## non-crystalline In-Zn oxide of metal composition In:Zn = 2:1, In atom (neighbours O at 2.05, 2.11, 2.12, 2.20 and 2.33 Å; nearest metal Zn at 3.03 Å; 2.74 Å from the defect) at interstitial H (charge +1; as a hydroxyl; nearest metals In at 2.6 Å, In at 2.6 Å, In at 2.7 Å, Zn at 2.8 Å and Zn at 2.9 Å)
r2SCAN ΔSCF results
remark: not checked against measurements; a learned potential made the glass; without the cell's charged background, about 0.2 eV higher per unit of positive charge
ΔBE(In 3d) relative to the In mean in the defect-free film: 0.33 eV

## non-crystalline In–Ga–Zn oxide with [In]:[Ga]:[Zn] = 3:2:1, In atom (with a share of the trapped electrons; neighbours O at 2.15, 2.18 and 2.33 Å; nearest metal In at 3.02 Å; 4.11 Å from the defect) at an O vacancy holding one H (charge -1; as H on metal; the missing O was bonded to 1 In, 1 Ga and 2 Zn; nearest metals Ga at 1.8 Å, Zn at 2.1 Å, In at 2.4 Å, Zn at 2.7 Å and Ga at 3.2 Å)
r2SCAN ΔSCF results
remark: not checked against measurements; a learned potential made the glass; it may ionize in a larger cell; metals trap two of the electrons, and in HSE06 such forms are almost never as stable as charge +1; without the cell's charged background, about 0.2 eV higher per unit of positive charge
ΔBE(In 3d) relative to the In mean in the defect-free film: -0.72 eV

## amorphous SiO2 on amorphous InGaZnO4, In atom (bonded to 6 O at 2.03 to 2.37 Å; 3.2 Å from the defect's centre; 1.8 Å into the amorphous InGaZnO4 from the interface) at a Ga vacancy with added H (charge -2; 3.0 Å into the amorphous InGaZnO4 from the interface) in a stack
HSE06 ΔSCF results
remark: atoms' shifts narrowly missed their lab check; one small model of the interface; includes a wider rearrangement of the stack
In 3d binding energy shift relative to the average inside the defect-free amorphous InGaZnO$_{4}$: -0.40 eV

## amorphous form of In$_{2}$O$_{3}$, In atom (with a share of the trapped electrons; neighbours O at 2.09, 2.14, 2.14 and 2.28 Å; nearest metal In at 3.08 Å; 1.81 Å from the defect) at an O vacancy with one H 3.8 Å away (charge -1; as H on metal; the missing O was bonded to 3 In; the metals nearest to the vacant site are In at 1.8 Å, In at 1.9 Å, In at 2.2 Å, In at 3.5 Å and In at 3.5 Å)
HSE06 ΔSCF on r2SCAN geometries results
remark: not checked against measurements; a learned potential made the glass; it may ionize in a larger cell; metals trap two of the electrons, and in HSE06 such forms are almost never as stable as charge +1; without the cell's charged background, about 0.2 eV higher per unit of positive charge
ΔBE(In 3d) relative to the In mean in the defect-free film: -0.28 eV

## a-InGaZnO$_{4}$ model prepared by cooling at 270 K/ps, In atom (neighbours O at 2.07, 2.13, 2.15, 2.17 and 2.17 Å; nearest metal Ga at 3.08 Å; 3.81 Å from the defect) at interstitial H (charge +1; as a hydroxyl; nearest metals Zn at 2.6 Å, In at 2.6 Å, In at 2.7 Å, Zn at 2.9 Å and Ga at 3.2 Å)
HSE06 ΔSCF on r2SCAN geometries results
remark: not checked against measurements; a learned potential made the glass; includes a lasting rearrangement of the glass; without the cell's charged background, about 0.2 eV higher per unit of positive charge
ΔBE(In 3d) relative to the In mean in the defect-free film: 0.36 eV

## non-crystalline In-Zn oxide of metal composition In:Zn = 5:1, metal with a share of the trapped electrons at an O vacancy (charge 0)
LAK ΔSCF on r2SCAN geometries results
remark: not checked against measurements; a learned potential made the glass; most sites may ionize in a larger cell; some sites aren't minima in HSE06; some sites include a lasting rearrangement of the glass
average In 3d binding energy shift of the 7 In atoms coordinated by 5 O, with respect to the In average in the defect-free film: -0.34 eV

## non-crystalline In-Ga oxide of metal composition In:Ga = 2:1, nearest metal to an H on metal at an O vacancy holding one H (charge -1; with two electrons trapped on metals)
HSE06 ΔSCF on r2SCAN geometries results
remark: not checked against measurements; a learned potential made the glass; without the cell's charged background, about 0.2 eV higher per unit of positive charge; most sites may ionize in a larger cell; some sites include a lasting rearrangement of the glass; most sites are probably less stable than at charge +1
average In 3d binding energy shift for 8 sites occupied by In, with respect to the In average in the defect-free film: -0.13 eV
minimum In 3d core-level shift (CLS) across 8 In sites, referenced to the mean In binding energy in the defect-free film: -0.51 eV
In 3d core-level binding energy shift relative to the In average in the defect-free film (maximum over 8 sites where the atom is In): 0.60 eV

## amorphous In-Ga-Zn oxide (In:Ga:Zn = 4:1:1), In atom (neighbours O at 2.14, 2.16, 2.17, 2.22, 2.26 and 2.48 Å; nearest metal Zn at 3.18 Å), defect-free, quenched sample 7
LAK ΔSCF on r2SCAN geometries results
remark: not checked against measurements; a learned potential made the glass
ΔBE(In 3d) relative to the In mean in the defect-free film: 0.63 eV